Calculated properties

SrGe₂P₂ [R-3m, #166], point defect S_{P}, substitution level 1/14 by HSE06 (remark: doubtful: it includes the strain energy of another functional's geometry) → substitution energy -0.10 eV
Rb₂Sb₂SSe₃ [P1, #1], point defect Bi_{Se} (site 2 of 3), substitution level 1/12 by r2SCAN+D3(BJ) (remark: doubtful: it includes the strain energy of another functional's geometry) → substitution energy 2.31 eV
SbTe [P-3m1, #164], point defect Mn_{Sb} (site 1 of 3), substitution level 1/18 by rVV10 (remark: doubtful) → substitution energy 0.57 eV
NiAs-type ScTe [P63/mmc], Sn substituting for Sc, 1 in 24 by r2SCAN → substitution energy 3.13 eV
LaPtSn [P31m, #157], point defect Al_{Sn}, substitution level 1/9 by HSE06 → substitution energy -0.05 eV
LaVO4 [P21/c], In substituting for V, 1 in 4 by LDA (remark: doubtful: it includes the strain energy of another functional's geometry) → substitution energy 9.96 eV
α-tungsten diphosphide, point defect N_{P} (6-fold site), substitution level 1/24 by PET-OMat-S (machine-learned potential) → substitution energy 1.28 eV
stannite Cu2ZnGeSe4 [I-42m], Hf substituting for Cu, 1 in 8 by BEEF-vdW → substitution energy -0.38 eV
Nb₃V₂CN₄ [P3m1, #156], point defect Bi_{Nb} (site 1 of 3), substitution level 1/12 by PET-OMAD-S (machine-learned potential) → substitution energy 6.80 eV
MgCd5Te6 [P-4m2], P substituting for Te (site 1 of 3), 1 in 12 by HSE06 → substitution energy 2.20 eV
MgSnSi₂O₇ [C2, #5], point defect Ge_{Si}, substitution level 1/6 by vdW-DF2 (remark: doubtful: it includes the strain energy of another functional's geometry) → substitution energy 4.03 eV
Au2Sn3 [R-3c], Cd substituting for Au, 1 in 12 by PBEsol → substitution energy 0.73 eV
Zr₅CuSb₃ [P6₃/mcm, #193], point defect Na_{Zr} (8-fold site), substitution level 1/20 by HSE06 → substitution energy 1.77 eV
Pb₄SSe₃ [Imm2, #44], point defect Ga_{Pb} (site 2 of 3), substitution level 1/16 by SevenNet-0 (machine-learned potential) → substitution energy 0.55 eV
Nb₄AsP₃ [Pmm2, #25], point defect Mo_{Nb} (site 1 of 6), substitution level 1/16 by SevenNet-l3i5 (machine-learned potential) → substitution energy 0.38 eV
rhombohedral aluminum carbide, point defect S_{C} (6-fold site), substitution level 1/21 by PBEsol+D3(BJ) (remark: doubtful: it includes the strain energy of another functional's geometry) → substitution energy 0.63 eV
BaCu₈P₄ [P-1, #2], point defect Au_{Cu} (11-fold site), substitution level 1/16 by PBEsol → substitution energy 0.60 eV
double perovskite Ba₂NiOsO₆, point defect Y_{Ba}, substitution level 1/8 by r2SCAN → substitution energy -1.31 eV
K₂PdF₃Cl [Amm2, #38], point defect Cu_{Pd}, substitution level 1/4 by PBEsol → substitution energy -0.45 eV
Sr2Ti2AsSbOF2 [I4mm], S substituting for O, 1 in 4 by PBEsol → substitution energy 3.42 eV
Ag3PSe4 [Pmn21], Sb substituting for Se (site 1 of 3), 1 in 16 by PBEsol → substitution energy 0.98 eV
VZn₇ [Fm-3m, #225], point defect Ga_{Zn} (next to 12 Zn), substitution level 1/28 by PBEsol (remark: doubtful) → substitution energy 0.15 eV
Sn₅Ge₇ [P3, #143], point defect As_{Ge} (next to 1 Ge and 3 Sn), substitution level 1/21 by PBEsol (remark: doubtful) → substitution energy 0.07 eV
chalcopyrite silver aluminum selenide, point defect P_{Se}, substitution level 1/16 by MACE-MPA-0 (machine-learned potential) → substitution energy 0.95 eV